Calculated properties

According to MACE-MPA-0 (machine-learned potential), B2 RbCl (-1.2% biaxial strain in the (110) plane) has a strain energy per atom of 0.878 meV atom⁻¹ and a mean biaxial stress (tension positive) of -0.384 GPa.